* MgCdSe₂ [P-4m2]: Boltzmann equation in r²SCAN wave-like tunneling fraction of the lattice thermal conductivity at 300 K from the Boltzmann transport equation with r2SCAN 0.78 %, κL,max/κL,min at 300 K (r2SCAN, BTE) 1.21, lattice contribution to the thermal conductivity along the least conducting axis at 300 K, calculated by solving the BTE with the r²SCAN functional 6.63 W/mK, mean relative spectral width of the phonon modes at 300 K from Boltzmann transport theory at the r²SCAN level 1.11 %, isotropic average of the lattice thermal conductivity at 300 K at the r2SCAN level 7.6 W/mK
* Mg₃(BO₃)F₃ [P6₃/m]: Boltzmann equation in r²SCAN wave-like tunneling fraction of the lattice thermal conductivity at 300 K from the Boltzmann transport equation with r2SCAN 4.15 %, κL,max/κL,min at 300 K (r2SCAN, BTE) 2.53, lattice contribution to the thermal conductivity along the least conducting axis at 300 K, calculated by solving the BTE with the r²SCAN functional 8.64 W/mK, mean relative spectral width of the phonon modes at 300 K from Boltzmann transport theory at the r²SCAN level 0.97 %, κl,avg (300 K, phonon BTE, r2SCAN) 13.05 W/mK, direction-averaged κL (r2SCAN, 300 K, 20 nm grains) 6.15 W/mK
* trirutile magnesium antimonate: Boltzmann equation in r²SCAN wave-like tunneling fraction of the lattice thermal conductivity at 300 K from the Boltzmann transport equation with r2SCAN 1.02 %, r2SCAN anisotropy ratio (max/min) of the lattice thermal conductivity κL at 300 K 1.2, κ_lat along the lowest-conductivity axis (T = 300 K, r²SCAN) 27.6 W/mK, r2SCAN average phonon linewidth-to-frequency ratio at 300 K 0.7 %, κl,avg (300 K, phonon BTE, r2SCAN) 29.43 W/mK
* Be2GeSiAs4 [I-4]: Boltzmann equation in r²SCAN wave-like tunneling fraction of the lattice thermal conductivity at 300 K from the Boltzmann transport equation with r2SCAN 0.08 %, κL,max/κL,min at 300 K (r2SCAN, BTE) 1.05, lattice contribution to the thermal conductivity along the least conducting axis at 300 K, calculated by solving the BTE with the r²SCAN functional 56.18 W/mK, mean relative spectral width of the phonon modes at 300 K from Boltzmann transport theory at the r²SCAN level 0.27 %, isotropic average of the lattice thermal conductivity at 300 K at the r2SCAN level 58.17 W/mK
* CuGeAsTe [R3m]: Boltzmann equation in r²SCAN+rVV10 wave-like tunneling fraction of the lattice thermal conductivity at 300 K from the Boltzmann transport equation with r2SCAN 0.00 %, mean fractional phonon linewidth ⟨Γ/ω⟩ at T = 300 K from vdW-corrected r²SCAN 0.8 %
* Al₂BiAs [I-42d]: Boltzmann equation in r²SCAN+rVV10 wave-like tunneling fraction of the lattice thermal conductivity at 300 K from the Boltzmann transport equation with r2SCAN 0.51 %, κL,max/κL,min at 300 K (r2SCAN, BTE) 1.18, lattice contribution to the thermal conductivity along the least conducting axis at 300 K, calculated by solving the BTE with the r²SCAN functional 17.16 W/mK, mean relative spectral width of the phonon modes at 300 K from Boltzmann transport theory at the r²SCAN level 0.36 %, κl,avg (300 K, phonon BTE, r2SCAN) 19.25 W/mK
* zinc-blende CdTe [F-43m]: Boltzmann equation in r²SCAN+rVV10 wave-like tunneling fraction of the lattice thermal conductivity at 300 K from the Boltzmann transport equation with r2SCAN 2.00 %, κL,max/κL,min at 300 K (r2SCAN, BTE) 1.00, lattice contribution to the thermal conductivity along the least conducting axis at 300 K, calculated by solving the BTE with the r²SCAN functional 5.41 W/mK, mean relative spectral width of the phonon modes at 300 K from Boltzmann transport theory at the r²SCAN level 2.70 %, direction-averaged lattice thermal conductivity κL at 300 K from dispersion-corrected r2SCAN 5.41 W/mK; vs lab value: thermal conductivity = 6.3 W/(m K) (cubic, 300 K)
* NaScTe₂ [R-3m]: Boltzmann equation in r²SCAN wave-like tunneling fraction of the lattice thermal conductivity at 300 K from the Boltzmann transport equation with r2SCAN 3.20 %, κL,max/κL,min at 300 K (r2SCAN, BTE) 2.36, lattice contribution to the thermal conductivity along the least conducting axis at 300 K, calculated by solving the BTE with the r²SCAN functional 1.41 W/mK, mean relative spectral width of the phonon modes at 300 K from Boltzmann transport theory at the r²SCAN level 3.01 %, isotropic average of the lattice thermal conductivity at 300 K at the r2SCAN level 2.68 W/mK
* Hg₃BeTe₄ [P-43m]: Boltzmann equation in r²SCAN wave-like tunneling fraction of the lattice thermal conductivity at 300 K from the Boltzmann transport equation with r2SCAN 11.02 %, κL,max/κL,min at 300 K (r2SCAN, BTE) 1.00, lattice contribution to the thermal conductivity along the least conducting axis at 300 K, calculated by solving the BTE with the r²SCAN functional 0.95 W/mK, mean relative spectral width of the phonon modes at 300 K from Boltzmann transport theory at the r²SCAN level 6.00 %, isotropic average of the lattice thermal conductivity at 300 K at the r2SCAN level 0.954 W/mK
* CuBS₂ [I-42d]: Boltzmann equation in r²SCAN wave-like tunneling fraction of the lattice thermal conductivity at 300 K from the Boltzmann transport equation with r2SCAN 1.93 %, κL,max/κL,min at 300 K (r2SCAN, BTE) 1.17, lattice contribution to the thermal conductivity along the least conducting axis at 300 K, calculated by solving the BTE with the r²SCAN functional 11.00 W/mK, mean relative spectral width of the phonon modes at 300 K from Boltzmann transport theory at the r²SCAN level 1.60 %, κl,avg (300 K, phonon BTE, r2SCAN) 11.61 W/mK
* Ca2CdAs2 [Cmc21]: Boltzmann equation in r²SCAN+rVV10 wave-like tunneling fraction of the lattice thermal conductivity at 300 K from the Boltzmann transport equation with r2SCAN 8.00 %, κL,max/κL,min at 300 K (r2SCAN, BTE) 1.73, lattice contribution to the thermal conductivity along the least conducting axis at 300 K, calculated by solving the BTE with the r²SCAN functional 1.53 W/mK, mean relative spectral width of the phonon modes at 300 K from Boltzmann transport theory at the r²SCAN level 2.20 %, direction-averaged lattice thermal conductivity κL at 300 K from dispersion-corrected r2SCAN 1.99 W/mK
* SrTi(BO₃)₂ [R-3]: Boltzmann equation in r²SCAN wave-like tunneling fraction of the lattice thermal conductivity at 300 K from the Boltzmann transport equation with r2SCAN 6.79 %, κL,max/κL,min at 300 K (r2SCAN, BTE) 1.94, κ_lat along the lowest-conductivity axis (T = 300 K, r²SCAN) 3.36 W/mK, mean relative spectral width of the phonon modes at 300 K from Boltzmann transport theory at the r²SCAN level 2.26 %, κl,avg (300 K, phonon BTE, r2SCAN) 5.47 W/mK